Computed values

formula	space group	case	experiment	method	remark	result
gas-phase reaction Ir(EtCp)(chd) + NH3 → Ir(NH2)(chd) + EtCpH	-	chd: 1,3-cyclohexadiene	-	ωB97M(2)//PBE0-D3(BJ)	not checked against measurements; the saddle lies below the separated products; the barrier from the reactants' complex may be much higher	activation enthalpy at 298 K (one step, from separated reactants) 176.8 kJ/mol
amorphous InGaZnO₄ cooled from the melt at 3 K/ps	-	Ga atom (bonded to 4 O at 1.83 to 1.91 Å), quenched, defect-free, sample ID 3	-	LAK on r²SCAN geometries	such values missed their lab check; a learned potential made the glass	quadrupole coupling C_Q of ⁷¹Ga -10.6 MHz
copper (Cu)	Fm3̄m	(111) surface, non-reconstructed	work function = 4.85 eV ((111) face)	r²SCAN+rVV10 on rescaled PBEsol geometries	not checked against measurements	work function 4.92 eV
PdAl₂	Fm3̄m	-	-	r²SCAN	not checked against measurements	product ρλ of resistivity and mean free path (constant mean free path) 7.86 ×10⁻¹⁶ Ω m²
zirconium monosilicide (ZrSi)	Cmcm	random substitution of zirconium by silicon, c = 6.2/100 per lattice site, or 12% relative to Zr sites only	-	r²SCAN on PBEsol geometries	many defects may have changed form on relaxing; not fully relaxed	rough share of the projected density of states at the Fermi level (on Zr) 81 %; rough share of the projected density of states at the Fermi level (on Si) 19 %
gaseous TiOBr	-	name: bromooxotitanium	-	PBE0-D3(BJ)//ωB97X-D3(BJ)	not checked against measurements	vertical ionization energy 8.63 eV; adiabatic ionization energy 8.02 eV; vertical electron affinity 1.49 eV; adiabatic electron affinity 1.60 eV; anion vertical detachment energy 1.69 eV
gaseous WO2(OH)⁺	-	singlet, cation of: hydroxodioxotungsten	-	ωB97X-D3(BJ)	-	zero-point energy 0.528 eV; lowest harmonic wavenumber 133 cm-1; highest harmonic wavenumber 3824 cm-1
Hf(OMe)4 adsorbed on dried amorphous SiO2, with strained, exposed Si and 1.4 free OH per nm²	-	molecular adsorption, coverage 0.69 nm⁻²	-	rev-vdW-DF2//r²SCAN+rVV10	the same calculation in r2SCAN+rVV10 missed its lab check; one small patch, and a learned potential made the glass; counts from the monomer, though the vapour can be largely dimers; the surface is metastable, as it has a lower form; at best metastable, as a reacted form is lower in r2SCAN+rVV10	adsorption energy (negative if bound) -2.70 eV
amorphous In-Ga-Zn oxide (In:Ga:Zn = 4:2:3)	-	O atom (bonded to 1 In, 1 Ga and 2 Zn; 3.53 Å from the defect) at an O vacancy (charge 0; the missing O was bonded to 2 In and 2 Ga; nearest metals Ga at 1.5 Å, Ga at 1.9 Å, In at 2.4 Å, In at 2.5 Å and Zn at 3.5 Å)	-	HSE06 on r²SCAN geometries	such values missed their lab check; a learned potential made the glass; it may ionize in a larger cell	quadrupole coupling C_Q of ¹⁷O -2.13 MHz
*Ti(C₂H₅)Br₃ → *Ti(C₂H₄)Br₃ + *H on Al₃Ti(110) (Al-terminated)	-	-	-	r²SCAN+rVV10//rev-vdW-DF2	this method puts whole depositions too far uphill	reaction energy (each species adsorbed separately) 0.36 eV
monoclinic HfO2	P21/c	Ti on Hf's site next to interstitial O, charge 0, on the O site with 3 Hf at 2.04 to 2.14 Å, atom: Ti with 7 O at 1.89 to 2.38 Å, part of the defect	-	r²SCAN ΔSCF	such values missed their lab check, which had only other elements	core-level Ti 2p binding-energy shift (relative to Ti on Hf's site at charge 0) -0.03 eV; initial-state part of the Ti 2p shift (relative to Ti on Hf's site at charge 0) 0.03 eV; final-state (screening) part of the Ti 2p shift (relative to Ti on Hf's site at charge 0) -0.06 eV
IrAl	Pm3̄m	cobalt on an aluminum site at an antiphase domain boundary lying on (110), R = 1/2[11̄1], after in-plane sliding away from the ideal structure	-	r²SCAN	an electronic state is unsure; a structure wasn't relaxed in its final electronic state	Bader charge of Co (on the site nearest the fault plane) 0.49 e; distance from Co to its nearest atom (on the site nearest the fault plane) 2.56 Å; Bader charge of Co (far from the fault) 0.53 e; distance from Co to its nearest atom (far from the fault) 2.609 Å; relaxation volume (far from the fault) -1.3 Å³
4H-silicon carbide	P6₃mc	C vacancy, energetically preferred configuration in each charge state	-	DD-r²SCAN	not checked against measurements	relaxation volume (charge +2, Fermi level at the valence band top) -0.1 Å³; relaxation volume (charge +2, Fermi level at the conduction band bottom) 0.8 Å³; slope of the formation energy with tensile biaxial strain in the (001) plane (charge +2, Fermi level at the valence band top) -49 meV/%; slope of the formation energy with tensile strain under uniaxial stress along [100] (charge +2, Fermi level at the valence band top) -20 meV/%
monoclinic (P21/c) ZrO2 with Ge on 3.12% of the cation sites and Ti on 3.12% of the cation sites	-	stress-free, one quasi-random Zr30GeTiO64 cell	-	r²SCAN	-	mean static permittivity (at fixed strain) 21.0; lowest principal static permittivity (at fixed strain) 17.3; middle principal static permittivity (at fixed strain) 21.4; highest principal static permittivity (at fixed strain) 24.4
H-capped Si(111) (one H per first-layer Si) functionalized with 5.2 Cl per nm² by displacement of H	-	recoil ejection of Cl from the surface, PKA: outermost Cl with 1 Cl–Si bond to the surface, direction: outward normal, cell: 1.15 nm², temperature: 0 K	-	r²SCAN+rVV10 on r²SCAN geometries	the same calculation in r2SCAN missed its lab check on differences between elements' cohesive energies	frozen-atom removal energy (to take neutral Cl far away with every atom frozen) 4.21 eV
Y + Re system (two neutral atoms in free space)	-	lowest-energy spin-unrestricted solution found	-	scalar-relativistic CCSD(T)	unlike r2SCAN's	net number of unpaired spins (2.2 Å apart) 0.00